Calculated properties

formula  symmetry  case  method  remark  result
molybdenum mononitride (MoN)  Pnma  solute Ta atoms, rich limits set by the pure elements or spontaneous vacancies, ignoring other compounds  r²SCAN  this method missed its lab check; the perfect host can distort, which makes this less sure; this route is in doubt  activation energy for Mo-vacancy-mediated diffusion at equilibrium under Mo-rich conditions, referenced to the most stable site 3.68 eV; equilibrium activation energy Q for diffusion via Mo vacancies in the N-rich limit, measured from its lowest-energy site 2.65 eV
Mo2C  Pbcn  dissolved Na, rich limits set by the pure elements or spontaneous vacancies, ignoring other compounds  optB86b-vdW on r2SCAN geometries  the same calculation in r2SCAN missed its lab check  activation energy for Mo-vacancy-mediated diffusion at equilibrium under Mo-rich conditions, referenced to the most stable site 5.41 eV; equilibrium activation energy Q for diffusion via Mo vacancies in the C-rich limit, measured from its lowest-energy site 5.14 eV
Mo3Al  Pm-3n  dissolved Ge, rich limits set by the pure elements or spontaneous vacancies, ignoring other compounds  RPBE on r2SCAN geometries  the same calculation in r2SCAN missed its lab check; this route is in doubt  activation energy for Mo-vacancy-mediated diffusion at equilibrium under Mo-rich conditions, referenced to the most stable site 6.83 eV; equilibrium activation energy Q for diffusion via Mo vacancies in the Al-rich limit, measured from its lowest-energy site 5.29 eV